Computed values

Within GGA-PBEsol, Co2NbB4 [Immm, orthorhombic] is found to have a lowest ω_opt(Γ) (< 0 if imaginary) of 198.4 1/cm.
Within MACE-MPA-0 (machine-learned potential), AlGaNb6 [P-6m2, hexagonal] is found to have a lowest ω_opt(Γ) (< 0 if imaginary) of -27.35 1/cm.
Cd3HgS3Se [P4/mmm] was studied in PET-MAD-S 1.6 (machine-learned potential), where its lowest ω_opt(Γ) (< 0 if imaginary) equals 44.61 1/cm.
GaInAl4N2 [P-6m2, hexagonal] was studied in HSE, where its lowest ω_opt(Γ) (< 0 if imaginary) equals 28.59 1/cm.
β-GeS2 [P21/c] was studied in rVV10, where its lowest ω_opt(Γ) (< 0 if imaginary) equals 22.44 1/cm.
Ag2Hg5V [I4/mmm, tetragonal] was studied in GGA-PBEsol, where its lowest ω_opt(Γ) (< 0 if imaginary) equals 43.21 1/cm.
Within GGA-PBEsol, NaSbO3 [Cmcm, orthorhombic] is found to have a lowest ω_opt(Γ) (< 0 if imaginary) of -104.1 1/cm.
TaTi5 [P-62m, hexagonal] was studied in HSE12s, where its lowest ω_opt(Γ) (< 0 if imaginary) equals 84.03 1/cm.
Y8Te3 [R-3m] was studied in SevenNet-0 (machine-learned potential), where its lowest ω_opt(Γ) (< 0 if imaginary) equals 23.30 1/cm.
Al2NiFe [P4/mmm, tetragonal] was studied in HSE12, where its lowest ω_opt(Γ) (< 0 if imaginary) equals 202.2 1/cm.
Ni6Cu2Sn4BiSb [P1] was studied in PET-OMat-S (machine-learned potential), where its lowest ω_opt(Γ) (< 0 if imaginary) equals 56.98 1/cm.
Within vdW-DF-C09, RhZrLiGe [F-43m, cubic] is found to have a lowest ω_opt(Γ) (< 0 if imaginary) of 182.9 1/cm.
Within DFT-LDA, SnSSe [P63mc] (+2% biaxial strain in the (0001) plane) is found to have a lowest ω_opt(Γ) (< 0 if imaginary) of 27.71 1/cm.
Within r²SCAN, Mg4Ca3Sr [P4/mmm, tetragonal] is found to have a lowest ω_opt(Γ) (< 0 if imaginary) of 50.31 1/cm.
Within GGA-PBEsol, Sn4AgAuPd4 [Pm, monoclinic] is found to have a lowest ω_opt(Γ) (< 0 if imaginary) of 34.50 1/cm.
Zn2BeMgTe4 [P3m1, trigonal] was studied in GGA-PBEsol, where its lowest ω_opt(Γ) (< 0 if imaginary) equals 32.13 1/cm, its ε_∞ (isotropic average) equals 7.618 and its directionally averaged long-wavelength refractive index equals 2.760.
Within MACE-MPA-0 (machine-learned potential), Sn3ZrLu4O14 [R-3m, rhombohedral] is found to have a lowest ω_opt(Γ) (< 0 if imaginary) of 34.83 1/cm.
RuCr3Nb2 [R-3m, rhombohedral] was studied in MACE-MPA-0 (machine-learned potential), where its lowest ω_opt(Γ) (< 0 if imaginary) equals 42.92 1/cm.
Within MACE-MPA-0 (machine-learned potential), MgSr2BaAs2O [I4mm, tetragonal] is found to have a lowest ω_opt(Γ) (< 0 if imaginary) of -114.0 1/cm.
In4Cu2Ag [R-3m, rhombohedral] was studied in GGA-PBEsol, where its lowest ω_opt(Γ) (< 0 if imaginary) equals 62.53 1/cm.
Within GGA-PBEsol, Al3NiSc2 [R-3m, rhombohedral] is found to have a lowest ω_opt(Γ) (< 0 if imaginary) of 129.5 1/cm.
CdZn2Te3 [P3m1] was studied in GGA-PBEsol, where its lowest ω_opt(Γ) (< 0 if imaginary) equals 30.27 1/cm.
Within GGA-PBEsol, MnRbS2 [I-4m2, tetragonal] (remark: not the ground state) is found to have a lowest ω_opt(Γ) (< 0 if imaginary) of 86.81 1/cm.
Within r²SCAN, HfCo4Ge3 [I4/mmm] (remark: doubtful: it relaxed to a cell whose proportions differ from the given one's by over 8%) is found to have a lowest ω_opt(Γ) (< 0 if imaginary) of 106.3 1/cm.
Pt3Fe5 [I4/mmm, tetragonal] was studied in GGA-PBEsol, where its lowest ω_opt(Γ) (< 0 if imaginary) equals 81.44 1/cm.
Within GGA-PBEsol, Tl2TaTi3C2 [P3m1, trigonal] is found to have a lowest ω_opt(Γ) (< 0 if imaginary) of 46.34 1/cm.
Within SevenNet-0 (machine-learned potential), Al2Ga4InN7 [R3m, rhombohedral] is found to have a lowest ω_opt(Γ) (< 0 if imaginary) of 59.31 1/cm.
PbZn2AuBa [I4mm, tetragonal] was studied in GGA-PBEsol, where its lowest ω_opt(Γ) (< 0 if imaginary) equals 30.48 1/cm.
GaLi3Te4 [I-42m, tetragonal] was studied in GGA-PBEsol, where its lowest ω_opt(Γ) (< 0 if imaginary) equals 14.96 1/cm.
Ca2SbH [P4/nmm, tetragonal] was studied in GGA-PBEsol, where its lowest ω_opt(Γ) (< 0 if imaginary) equals 69.98 1/cm.
Ni5Fe2Cr [I4/mmm, tetragonal] was studied in MEAM (force field), where its lowest ω_opt(Γ) (< 0 if imaginary) equals 100.2 1/cm.
K2In [P6/mmm] was studied in AM05, where its lowest ω_opt(Γ) (< 0 if imaginary) equals -28.15 1/cm.